Simulation summary

| Compound | Symmetry | Method | Remark | Theoretical electronic band gap [eV] | lab value |
|---|---|---|---|---|---|
| Ca4CrN4 | Pnma | HSE06 | - | 2.4 | - |
| NaEuMnH6 | F-43m, No. 216 | HSE06 | - | 1.4 | - |
| MgSb2Te4 | C2/m, No. 12 | r2SCAN+rVV10 | - | 0.8 | - |
| BiH4Cl | P2_1/m, No. 11 | HSE06 | - | 0.8 | - |
| CaHgP2O7 | P-1, No. 2 | HSE06 | - | 4.0 | - |
| Ca4Mg3Zn2 | C2/m, No. 12 | r²SCAN | - | 0.0 | - |
| TaFe4Ru | F-43m | r²SCAN | - | 0.0 | - |
| Ba3ScBi3 | P2_1/c, No. 14 | HSE06 | - | 1.5 | - |
| CaLaZnSi3 | Fmmm, No. 69 | r²SCAN | - | 0.0 | - |
| Ag2RhBr6 | P-31m | HSE06 | - | 0.0 | - |
| B-type Tm2O3 | - | HSE06 | 4f levels left out | 5.8 | Tm2O3 (Ia-3): band gap 5.4 eV |
| La3FeSiS7 | P6_3, No. 173 | HSE06 | - | 1.0 | - |
| K2SrFeO4 | I-4, No. 82 | r2SCAN+U | - | 1.8 | - |
| C22H34N2Ni2O20 | P-1, No. 2 | r2SCAN+rVV10 | - | 2.9 | - |
| Fr2NaGa3F12 | R-3m, No. 166 | HSE06 | - | 7.9 | - |
| In5Te | Cm, No. 8 | r²SCAN | - | 0.0 | - |